Within PBE+D3(BJ), trigonal ordered Hg<sub>0.5</sub>Cd<sub>0.5</sub>Se (P3m1) is found to have a volume of 29.4 Å³ per atom.

trigonal Mg<sub>4</sub>CdSnO<sub>6</sub> (P-3m1) was studied in HSE06@PBE, where its calculated lowest direct bandgap equals 1.729 eV.

Mg2AsBr (R3m) was studied in PBE+D3(BJ), where its C33 equals 32.65 GPa, its C44 equals 8.45 GPa, its ν<sub>H</sub> equals 0.343, its v<sub>L</sub> (polycrystal) equals 3.796 km s⁻¹, its v<sub>t</sub> (polycrystal) equals 1.854 km s⁻¹ and its Θ<sub>D</sub> (elastic) equals 204.4 K.

Within PET-MAD-S 1.6 (machine-learned potential), orthorhombic CdZn<sub>2</sub>O<sub>3</sub> (Imm2) (biaxially strained by -1.5% in the (001) plane) is found to have a strain energy per atom of 1.287 meV/atom and a half-trace of the in-plane stress tensor (compression negative) of -1.089 GPa.

cubic NaAu (Fd-3m) was studied in GGA-PBEsol (remark: without LO-TO splitting), where its highest-frequency Γ mode without LO–TO splitting equals 225 cm-1.

dhcp Al (P63/mmc) was studied in r2SCAN+rVV10 (remark: doubtful), where its average Fermi velocity equals 13.53 10⁵ m/s.

A sheet of CoTe<sub>2</sub> was studied in AM05, where its E<sub>vac</sub> − E<sub>F</sub> equals 4.71 eV.

Within GGA-PBEsol, cubic Co<sub>7</sub>Ru (Im-3m) is found to have a DOS within ~0.2 eV of E<sub>F</sub> of 1.470 states/eV per atom, a near-E<sub>F</sub> spin polarization of -75.10 % and a largest atomic spin magnetic moment of 1.836 μ_B.

A sheet of WS2 (+0.75% uniaxial strain in its plane, at right angles to a shortest lattice vector) was studied in GGA-PBE, where its a equals 3.196 Å, its b-axis lattice constant equals 5.766 Å, its mean distance to the closest neighbouring atom equals 2.427 Å, its vertical height h between the lowest and highest atoms equals 3.487 Å, its shortest W–neighbor distance in the first coordination shell equals 2.403 Å and its distance from tungsten to the furthest atom in its first coordination sphere equals 2.785 Å.

tetragonal PbSn<sub>4</sub>Te<sub>5</sub> (I4/mmm) was studied in r²SCAN, where its volume equals 32.9 Å³ per atom.

tetragonal Hf<sub>2</sub>ZrNb<sub>2</sub>N<sub>5</sub> (I4mm) (biaxially strained by -0.8% in the (100) plane) was studied in PET-MAD-S 1.6 (machine-learned potential), where its volume equals 11.3 Å³ per atom.

tetragonal Mg<sub>5</sub>LaY<sub>4</sub> (P4/mmm) (under uniaxial strain of -1.5% in the [100] direction, other dimensions fixed) was studied in GGA-PBE, where its calculated energy gap equals 0.00 eV.